DFT results

compound	symmetry	case	theory	result
SrHN	Cmcm	-	DFT-r2SCAN	a-axis length 5.208 Å; b 6.320 Å; lattice constant c 5.464 Å
Cs2Li3GaO4	Ibam	Na substituting for Li (site 2 of 2), 1 in 12	DFT-r2SCAN	a-axis length 5.053 Å; b 10.10 Å; lattice constant c 11.89 Å; ⟨d⟩ from the doped site to its 4 NNs 2.199 Å; lattice volume change on a per-atom basis 2.140 %
WRhPt	Imm2	-	DFT-r2SCAN	a-axis length 2.745 Å; b 3.875 Å; lattice constant c 8.314 Å; crystallographic density Dx 18.10 g/cm^3; average distance from each atom to its closest neighbor 2.716 Å; minimum nearest-neighbour distance 2.715 Å
Ca2MgCu3As4	C222	Co at the Cu position (Co_Cu) (4-fold site), substituted fraction x = 1/9	DFT-r2SCAN	a-axis length 5.977 Å; b 6.012 Å; lattice constant c 10.37 Å; ⟨d⟩ from the doped site to its 4 NNs 2.568 Å; lattice volume change on a per-atom basis -0.138 %
YNiP	P63/mmc	Co substituting for Ni, 1 in 12	DFT-r2SCAN	a-axis length 3.867 Å; lattice constant c 15.61 Å; ⟨d⟩ from the doped site to its 3 NNs 2.219 Å; lattice volume change on a per-atom basis -0.040 %
CaIn6Sn	P4/mmm	-	DFT-r2SCAN	a-axis length 6.973 Å; lattice constant c 4.365 Å
GdSeO3Cl	Pnma	-	DFT-PBEsol	a-axis length 7.224 Å; b 7.018 Å; lattice constant c 8.861 Å; crystallographic density Dx 4.726 g/cm^3; average distance from each atom to its closest neighbor 1.968 Å; minimum nearest-neighbour distance 1.684 Å
Nb4Rh	R-3m	-	DFT-r2SCAN	a-axis length 4.606 Å; lattice constant c 13.92 Å